Calculated properties

compound & symmetry & case & theory & remark & result & measured \\
\hline
BaZn(BO3)F & P-6 & - & r²SCAN & - & heat of formation -2.81 eV atom⁻¹ & - \\
Fe$_{4}$BaS$_{5}$ & C2/m & - & r²SCAN & - & theoretical bandgap energy 0.58 eV & - \\
Li4BeTeBr4 & P3m1 & - & HSE06 & - & theoretical bandgap energy 3.77 eV & - \\
yttrium sesquioxide & R-3c & - & PBE & - & magnetic moment 0.00 μB per atom & - \\
AsTeCl & Amm2 & - & r2SCAN+D4 & - & magnetic moment 0.00 μB per atom & - \\
NaGe$_{2}$N$_{3}$ & Cmc2$_{1}$ & - & r²SCAN & - & heat of formation -0.34 eV atom⁻¹ & - \\
Sn$_{3}$Hg & R-3m & - & r2SCAN+rVV10 & - & heat of formation 0.13 eV atom⁻¹ & - \\
Ce2CrReN6 (cerium chromium rhenium nitride) & I4mm & - & r²SCAN & - & highest magnetic moment on any atom 1.44 Bohr magnetons; μ_0M_s 0.00 T; magnitude of the spin polarisation P at the Fermi energy 0.0 %; magnetic energy difference ΔE = E$_{other}$ − E$_{FM}$ (lowest-energy other order) -67 meV per magnetic atom & - \\
ThBaAs$_{2}$ & P6$_{3}$/mmc & - & r2SCAN+rVV10 & - & heat of formation -1.58 eV atom⁻¹ & - \\
ZnNdSb$_{2}$ & P4/nmm & - & r2SCAN+rVV10 & - & density ρ 7.41 g/cm3; energy relative to competing phases 91 meV atom⁻¹; total DOS at the Fermi energy 0.43 per eV per atom & - \\
Mo$_{4}$Sr$_{3}$O$_{13}$ & I4/mmm & - & r²SCAN & - & density ρ 5.58 g/cm3; energy relative to competing phases 126 meV atom⁻¹; crystal binding energy relative to isolated atoms 5.78 eV atom⁻¹; total DOS at the Fermi energy 0.17 per eV per atom & - \\
AlTlS$_{2}$ & C2/c & - & r²SCAN & - & density ρ 4.78 g/cm3; energy relative to competing phases 28 meV atom⁻¹; crystal binding energy relative to isolated atoms 3.92 eV atom⁻¹ & - \\
AlInMnS$_{4}$ & I-4 & - & r²SCAN & - & highest magnetic moment on any atom 4.22 Bohr magnetons; μ_0M_s 0.00 T; magnetic energy difference ΔE = E$_{other}$ − E$_{FM}$ (lowest-energy other order) -3 meV per magnetic atom & - \\
Gd$_{4}$C$_{2}$NF & R3m & - & r²SCAN & the magnetic order is undecided & highest magnetic moment on any atom 6.96 Bohr magnetons; μ_0M_s 2.33 T; magnitude of the spin polarisation P at the Fermi energy 100 %; magnetic energy difference ΔE = E$_{other}$ − E$_{FM}$ (lowest-energy other order) 0.1 meV per magnetic atom & - \\
PdBrCl & R-3 & - & G₀W₀@r2SCAN (with r2SCAN's spin-orbit coupling added) & - & theoretical G0W0+SOC direct band gap 1.95 eV; smallest vertical gap minus band gap by single-shot GW including spin-orbit effects 0.10 eV & - \\
VScGe & P4/nmm & - & PBEsol & - & mean atomic volume 16.6 Å^3/atom & - \\
AlRbH$_{4}$ & I4$_{1}$/amd & - & r²SCAN & - & magnetic moment 0.00 μB per atom & - \\
Ti$_{2}$ScNaO$_{6}$ & R-3 & - & HSE06 & - & theoretical minimum direct band gap 5.22 eV & - \\
tin dichloride & Pmn2$_{1}$ & - & r2SCAN+rVV10 & - & theoretical bandgap energy 2.88 eV & SnCl2 (Pnma): band gap 3.9 eV \\
Co$_{2}$BaS$_{2}$ & I4/mmm & double counting: fixed, kelvin: 600 & PBEsol+DMFT at 600 K with a fixed double counting, paramagnetic & - & E$_{g}$ (DMFT, paramagnetic) 0.0 eV; DMFT mass enhancement 4.1; electronic specific heat coefficient γ per formula unit from dynamical mean-field theory 93.0 mJ/(mol K²); largest long-lived local moment along one axis in paramagnetic DMFT 1.4 Bohr magnetons; maximum root-mean-square z component of the instantaneous local moment in DMFT 1.79 Bohr magnetons & - \\
RhAl$_{3}$O$_{6}$ & R-3 & - & r²SCAN & - & density ρ 5.14 g/cm3; energy relative to competing phases 48 meV atom⁻¹; crystal binding energy relative to isolated atoms 5.98 eV atom⁻¹ & - \\
MnRbO$_{2}$ & I-42d & - & r2SCAN+rVV10 & - & density ρ 4.44 g/cm3; crystal binding energy relative to isolated atoms 4.39 eV atom⁻¹ & - \\
PbPtLi$_{2}$ & R3m & - & r²SCAN & - & density ρ 10.49 g/cm3; energy relative to competing phases 71 meV atom⁻¹; crystal binding energy relative to isolated atoms 3.36 eV atom⁻¹; total DOS at the Fermi energy 0.27 per eV per atom & - \\
V$_{2}$MgO$_{4}$ & I4$_{1}$/a & - & r2SCAN+U & - & density ρ 4.22 g/cm3 & V2MgO4 (magnesiocoulsonite, Fd-3m): density 4.31 g/cm³ \\
vanadium(III) oxyfluoride & P4$_{1}$2$_{1}$2 & element: V & r2SCAN+U+V (U and V by linear response) & - & largest magnetic moment on any atom calculated with r2SCAN+U+V 1.54 Bohr magnetons & - \\
Ba2MnTcO6 & R-3m & - & r2SCAN+U & - & theoretical bandgap energy 0.98 eV & - \\
Rb2CuPtO4 & Cmmm & - & r²SCAN & - & density ρ 6.94 g/cm3; energy relative to competing phases 81 meV atom⁻¹; crystal binding energy relative to isolated atoms 3.83 eV atom⁻¹ & - \\
CrMnNaF$_{6}$ & P321 & - & r2SCAN+U & - & bulk elastic modulus 74 GPa & - \\
AuCs$_{5}$Se$_{2}$ & P4/nmm & - & r2SCAN+rVV10 & - & magnetic moment 0.00 μB per atom & - \\
Co$_{4}$Mn$_{4}$BP$_{3}$ & Pm & - & r²SCAN & - & heat of formation -0.55 eV atom⁻¹ & - \\
Li$_{3}$BAs$_{2}$Se$_{8}$ & I-4 & - & r²SCAN & - & magnetic moment 0.00 μB per atom & - \\
iron monoxide & C2/c & - & r2SCAN+U & - & density ρ 5.67 g/cm3 & FeO (wüstite, Fm-3m): density 5.7 g/cm³ \\